1. Mg₄MoN₄ [P4̄3m]: DFT (PBEsol) density 3.674 g/cm³, mean distance to the nearest neighbour 2.079 Å, lattice constant a 4.829 Å, mean distance from the Mo site to its 4 nearest neighbours 2.054 Å
2. O₃SnZn₂ [Immm]: DFT (PBEsol) density 6.931 g/cm³, mean distance to the nearest neighbour 2.117 Å, lattice constant a 3.102 Å, lattice constant b 4.701 Å, lattice constant c 9.776 Å, mean distance from the Sn site to its 6 nearest neighbours 2.439 Å
3. GaAlN2 [Pmn21]: DFT-LDA density 4.846 g/cm³, mean distance to the nearest neighbour 1.896 Å, lattice constant a 3.125 Å, lattice constant b 10.81 Å, lattice constant c 5.058 Å
4. NbP [P6̄m2]: DFT (PBEsol) density 6.606 g/cm³, mean distance to the nearest neighbour 2.523 Å, lattice constant a 3.290 Å, lattice constant c 3.321 Å, shortest distance from Nb to another atom 2.523 Å [experimental value: NbP (β-NbP): density 6.48 g/cm³]
5. cubic perovskite CaCsF₃, -1% biaxial strain in the (001) plane: DFT (PBEsol) density 4.293 g/cm³, mean distance to the nearest neighbour 2.412 Å, shortest distance from Ca to its first shell of neighbours 2.221 Å, longest distance from Ca to its first shell of neighbours 2.255 Å, strain normal to the (001) plane 0.512 %
6. GaMg₃O₆Sc [R3m]: DFT (PBEsol) density 3.721 g/cm³, mean distance to the nearest neighbour 1.967 Å, lattice constant a 3.290 Å, lattice constant c 40.49 Å, mean distance from the Sc site to its 6 nearest neighbours 2.152 Å
7. NbO₆Pb₂Ti [P4/mmm]: DFT (PBE) density 8.261 g/cm³, mean distance to the nearest neighbour 2.156 Å, lattice constant a 4.031 Å, lattice constant c 8.057 Å, mean distance from the Pb site to its 12 nearest neighbours 2.852 Å
8. GeMg₂Zn [Cmcm]: DFT (PBE) density 4.030 g/cm³, mean distance to the nearest neighbour 2.647 Å, lattice constant a 8.543 Å, lattice constant b 6.528 Å, lattice constant c 5.515 Å, mean distance from the Mg site to its 13 nearest neighbours 3.139 Å